bcc Zr was studied in r2SCAN (remark: has imaginary modes), where its wavenumber of the most imaginary phonon mode equals -102 cm-1 and its maximum phonon frequency equals 173 cm-1.
Ca₃Li₄Si₂N₆ (space group C2/m) was studied in r2SCAN, where its specific isochoric heat capacity c_v at T = 298 K equals 0.902 J/g·K.
Within HSE06 + SOC, electrons in GaCuCOCl₄ (space group P1̄) is found to have a maximum power factor per unit relaxation time (PF/τ) at 300 K of 11 ×10¹⁰ W/(m K² s), a maximum power factor per unit relaxation time (PF/τ) at 600 K of 20 ×10¹⁰ W/(m K² s) and a maximum power factor per unit relaxation time (PF/τ) at 900 K of 23 ×10¹⁰ W/(m K² s).
Within r2SCAN, CrCaTeO₆ (space group P3̄1c) is found to have a r.m.s. amplitude of thermal vibration of O along the c-axis at T = 298 K of 0.088 angstrom and an rms thermal displacement of O atoms normal to the c axis at 298 K of 0.082 angstrom.
Within r2SCAN+rVV10, CdTbRbTe₃ (space group Cmcm) (remark: without LO-TO splitting) is found to have an ω_max(Γ) of 168 cm-1.
Electrons in AlB2-type ZrB₂ was studied in HSE06 + SOC, where its S (600 K, doping 1e+18 cm⁻³) equals -20 μV/K, its S (600 K, doping 1e+19 cm⁻³) equals -20 μV/K, its S (600 K, doping 1e+20 cm⁻³) equals -20 μV/K and its S (600 K, doping 1e+21 cm⁻³) equals -17 μV/K.
Within r2SCAN+U, VOF (space group P2₁) (at 600 K) is found to have a median mean free path Λ of thermal energy carriers of 13 nm, a median group velocity of heat-carrying phonons of 3.9 km/s and a median relaxation time τ of the heat carriers of 3.2 ps.
Electrons in CuBC₄N₄ (space group P4̄3m) was studied in r2SCAN + SOC, where its S (900 K, doping 1e+18 cm⁻³) equals -888 μV/K, its S (900 K, doping 1e+19 cm⁻³) equals -690 μV/K, its S (900 K, doping 1e+20 cm⁻³) equals -491 μV/K and its S (900 K, doping 1e+21 cm⁻³) equals -293 μV/K.
Within r2SCAN, MoAlInO₆ (space group P4₂nm) (at 600 K) is found to have a median mean free path Λ of thermal energy carriers of 9.7 nm, a median group velocity of heat-carrying phonons of 3.4 km/s and a median relaxation time τ of the heat carriers of 2.7 ps.
RhIn₇GeO₈ (space group F4̄3m) was studied in r2SCAN, where its mean atomic volume equals 15.3 Å³ per atom.
Within HSE06 + SOC, electrons in Al2WO6 (space group P-31m) is found to have a S (600 K, doping 1e+18 cm⁻³) of -806 μV/K, a S (600 K, doping 1e+19 cm⁻³) of -607 μV/K, a S (600 K, doping 1e+20 cm⁻³) of -409 μV/K and a S (600 K, doping 1e+21 cm⁻³) of -215 μV/K.
Mo₂AlLiO₈ (space group P1̄) was studied in r2SCAN, where its ε(0) equals 8.9.